{"compound": "SrPdGa", "space_group": "No. 187", "method": "r2SCAN meta-GGA", "electron occupation of the 4d subshell per palladium atom": 9.4, "centroid of the occupied Pd 4d PDOS (E_F = 0) [eV]": -3.15, "electron occupation of the 4s subshell per gallium atom": 1.5, "centroid of the occupied Ga 4s PDOS (E_F = 0) [eV]": -6.30, "electron occupation of the 4p subshell per gallium atom": 2.4, "centroid of the occupied Ga 4p PDOS (E_F = 0) [eV]": -2.10}
{"compound": "AlAmTaO5", "space_group": "No. 15", "method": "r2SCAN meta-GGA", "electron occupation of the 3p subshell per aluminum atom": 0.6, "occupied Al 3p band centre relative to the VBM [eV]": -7.08, "electron occupation of the 6d subshell per americium atom": 0.9, "occupied Am 6d band centre relative to the VBM [eV]": -6.27, "electron occupation of the 5f subshell per americium atom": 6.8, "occupied Am 5f band centre relative to the VBM [eV]": -0.19}
{"compound": "HfZnGe", "space_group": "No. 129", "method": "r2SCAN meta-GGA", "electron occupation of the 5d subshell per hafnium atom": 3.4, "centroid of the occupied Hf 5d PDOS (E_F = 0) [eV]": -2.76, "electron occupation of the 3d subshell per zinc atom": 9.9, "centroid of the occupied Zn 3d PDOS (E_F = 0) [eV]": -8.30, "electron occupation of the 4s subshell per germanium atom": 1.4, "centroid of the occupied Ge 4s PDOS (E_F = 0) [eV]": -9.93}
{"compound": "LaMg6In2", "space_group": "No. 123", "method": "r2SCAN meta-GGA", "electron occupation of the 5d subshell per lanthanum atom": 2.2, "centroid of the occupied La 5d PDOS (E_F = 0) [eV]": -1.64, "electron occupation of the 4f subshell per lanthanum atom": 0.1, "centroid of the occupied La 4f PDOS (E_F = 0) [eV]": -1.01, "electron occupation of the 5s subshell per indium atom": 1.4, "centroid of the occupied In 5s PDOS (E_F = 0) [eV]": -5.79}
{"compound": "MnHf4(PO4)6", "space_group": "No. 148", "method": "r2SCAN+U", "electron occupation of the 3d subshell per manganese atom": 5.1, "occupied Mn 3d band centre relative to the VBM [eV]": -2.05, "electron occupation of the 5d subshell per hafnium atom": 1.7, "occupied Hf 5d band centre relative to the VBM [eV]": -4.01, "electron occupation of the 3p subshell per phosphorus atom": 1.0, "occupied P 3p band centre relative to the VBM [eV]": -5.14}
{"compound": "Sr8MgPd2", "space_group": "No. 12", "method": "r2SCAN meta-GGA", "electron occupation of the 4d subshell per palladium atom": 9.7, "centroid of the occupied Pd 4d PDOS (E_F = 0) [eV]": -2.75}
{"compound": "CdI", "space_group": "No. 164", "method": "r2SCAN+rVV10", "electron occupation of the 4d subshell per cadmium atom": 10, "occupied Cd 4d band centre relative to the VBM [eV]": -7.97, "electron occupation of the 5p subshell per iodine atom": 5.6, "occupied I 5p band centre relative to the VBM [eV]": -2.34}
{"compound": "Pd5RhSe12", "space_group": "C2/m", "method": "r2SCAN+rVV10", "electron occupation of the 4d subshell per palladium atom": 8.7, "centroid of the occupied Pd 4d PDOS (E_F = 0) [eV]": -4.04, "electron occupation of the 4d subshell per rhodium atom": 7.9, "centroid of the occupied Rh 4d PDOS (E_F = 0) [eV]": -2.60, "electron occupation of the 4p subshell per selenium atom": 4.3, "centroid of the occupied Se 4p PDOS (E_F = 0) [eV]": -3.32}
{"compound": "Sc12HfIn3", "space_group": "No. 123", "method": "r2SCAN meta-GGA", "electron occupation of the 3d subshell per scandium atom": 1.8, "centroid of the occupied Sc 3d PDOS (E_F = 0) [eV]": -1.00, "electron occupation of the 5d subshell per hafnium atom": 3.2, "centroid of the occupied Hf 5d PDOS (E_F = 0) [eV]": -0.89, "electron occupation of the 5s subshell per indium atom": 1.3, "centroid of the occupied In 5s PDOS (E_F = 0) [eV]": -5.85}
{"compound": "Y6Sn2BiSe3", "space_group": "C2/m", "method": "r2SCAN+rVV10", "electron occupation of the 6s subshell per bismuth atom": 1.6, "centroid of the occupied Bi 6s PDOS (E_F = 0) [eV]": -11.32, "electron occupation of the 6p subshell per bismuth atom": 3.8, "centroid of the occupied Bi 6p PDOS (E_F = 0) [eV]": -2.66, "electron occupation of the 4p subshell per selenium atom": 4.7, "centroid of the occupied Se 4p PDOS (E_F = 0) [eV]": -4.71}
{"compound": "Ca2Cu3GaGe4", "space_group": "P-4m2", "method": "r2SCAN meta-GGA", "electron occupation of the 4s subshell per germanium atom": 1.5, "centroid of the occupied Ge 4s PDOS (E_F = 0) [eV]": -8.72, "electron occupation of the 4p subshell per germanium atom": 3.4, "centroid of the occupied Ge 4p PDOS (E_F = 0) [eV]": -3.25}
{"compound": "Sr2NH", "space_group": "Fd-3m", "method": "r2SCAN meta-GGA", "electron occupation of the 2p subshell per nitrogen atom": 4.8, "occupied N 2p band centre relative to the VBM [eV]": -0.35, "electron occupation of the 1s subshell per hydrogen atom": 1.6, "occupied H 1s band centre relative to the VBM [eV]": -3.14}